Calculated properties

Within DFT (PBEsol), the (11-20) TaNbCN surface [P3m1] (thickness t = 8.9 Å) is found to have a surface energy of 3.04 J/m².
Within HSE06 hybrid DFT, Ag_Nb in fergusonite lutetium niobate (1 out of 4) is found to have a calculated widest gap near the Fermi level of 2.541 eV and a calculated gap between filled and empty levels of 2.194 eV.
Pt2Pd7 [P-62m] was studied in r²SCAN+SOC, where its calculated band gap equals 0.00 eV.
Within DFT (PBEsol), a sheet of HfCrS2Te2 [P2/m] (2 layers) is found to have a net moment of 0.42 μB per atom.
Pd_Zr in Ruddlesden-Popper Ba2ZrO4 [I4/mmm] (1 out of 5) was studied in r2SCAN meta-GGA, where its substitution energy equals 9.27 eV.
Si substituting for O (4-fold site) in PbO2 [Pnma] (1 in 16) was studied in SevenNet-l3i5 (machine-learned potential), where its substitution energy equals -4.74 eV.
Within DFT (PBEsol), Va_Ca[0] in Ca2Au4Ga3Sn [P-4m2] (30-atom supercell) (remark: doubtful: it relaxed to a cell whose proportions differ from the given one's by over 8%) is found to have a density of states within about 0.4 eV of the Fermi level of 0.403 states/eV per atom.
the (100) Ti4NbN4 surface [I4/m] (thickness t = 10.0 Å) was studied in r²SCAN+rVV10, where its density of states within about 0.2 eV of the Fermi level equals 0.527 states/eV per atom.
the (001) BaMg2Au surface [Cmcm] (thickness t = 16.8 Å) was studied in DFT (PBEsol), where its work function equals 3.24 eV.
Within DFT (PBEsol), the (110) HfFeIrGa surface [F-43m] (thickness t = 8.7 Å) is found to have a surface energy of 2.25 J/m².
Va_O[0] (site 8 of 8) in HfTi2VO8 [Cm] (36-atom supercell) was studied in HISS, where its calculated widest gap near the Fermi level equals 3.062 eV, its calculated gap between filled and empty levels equals 3.062 eV, its net spin moment of the cell equals 5 μB and its largest spin moment on one atom equals 1.550 μB.
Within r2SCAN meta-GGA, Cs3TlGa2O6 [C2/m] is found to have a mean electron mass of 0.33 electron masses.
the (0001) Pt7Ag2 surface [P-31m] (thickness t = 20.7 Å) was studied in r²SCAN+SOC, where its work function equals 5.68 eV.
Nb_Mg in chalcopyrite magnesium germanium arsenide (1 out of 10) was studied in DFT (PBEsol), where its net spin moment of the cell equals 1 μB and its largest spin moment on one atom equals 0.474 μB.
Within r²SCAN+SOC, Lu_Ti in TiCoSi [P31m] (1 out of 9) is found to have a substitution energy of 0.78 eV.
Va_Hf[0] (site 1 of 6) in Hf6TiC5N2 [Cm] (42-atom cell, μi = μi(pure element)) was studied in r2SCAN meta-GGA, where its defect formation energy equals 7.71 eV.
Within HSE06 hybrid DFT, the (100) stannite Ag2CdGeSe4 surface (thickness t = 11.7 Å) is found to have a surface energy of 0.47 J/m².
Sn2Si5C2Ge5 [P1] was studied in r2SCAN meta-GGA, where its density of states within about 0.4 eV of the Fermi level equals 0.101 states/eV per atom.
Within HSEsol, the (001) MnP-type nickel monosilicide surface [Pnma] (thickness t = 5.5 Å) is found to have a work function of 4.35 eV. In experiments on NiSi (Pnma), the work function is 4.84 eV.
Ta3WMo2 [P4/mmm] was studied in EAM (force field), where its volume equals 16.7 Å³ per atom.
the (100) Ca2CrN3 surface [P-1] (thickness t = 4.7 Å) was studied in revTPSS, where its calculated smallest direct gap equals 0.806 eV.
Within HSE06 hybrid DFT, the (110) Co2Pt2Cu surface [Imm2] (thickness t = 8.5 Å) (remark: doubtful: the run may have ended in a false, metastable or unconverged electronic or spin state) is found to have a work function of 4.92 eV.
Within r²SCAN+rVV10, Al_Pb in TiPdPb [F-43m] (1 out of 8) is found to have a calculated gap between filled and empty levels of 0.000 eV.
Within r²SCAN+rVV10, the (10-10) surface of BaLa2Se3 [P-3m1] (15.0 Å film) is found to have a surface energy of 1.26 J/m².
Within r²SCAN+D3(BJ), C substituting for N (site 6 of 6) in BaWN3 [P1] (16.7% C) is found to have a calculated gap between filled and empty levels of 0.112 eV.
Within OFR2, Al substituting for Ti in anti-CdI2-type Ti2O [P-3m1] (1 in 18) is found to have a density of states within about 0.4 eV of the Fermi level of 0.367 states/eV per atom.
Within HSE06 hybrid DFT, Hg_Al in Ti3ZnAl [C2/c] (1 out of 6) is found to have a density of states within about 0.4 eV of the Fermi level of 0.617 states/eV per atom.
Within HSE06 hybrid DFT, Fe_Co in Co4B6O13 [I-43m] (1 out of 8) (remark: not the ground state; doubtful: it includes the strain energy of another functional's geometry) is found to have a substitution energy of 0.58 eV.
Within r2SCAN meta-GGA, the (100) surface of HfTi2C [Cmmm] (4.6 Å film) is found to have a work function of 3.99 eV.
Ni_Ta[0] in TaNi7 [Fm-3m] (32-atom supercell) was studied in DFT (PBEsol) (remark: doubtful: the run may have ended in a false, metastable or unconverged electronic or spin state), where its largest spin moment on one atom equals 0.322 μB.
Within rVV10, a nanosheet of Mo2Se3Te [C2/m] (1 monolayer) is found to have a hole mass (harmonic mean over directions) of 0.727 m_e.
Re substituting for Fe in FeSn2 [I4/mcm] (1 in 8) was studied in r2SCAN meta-GGA (remark: not the ground state), where its substitution energy equals 0.02 eV.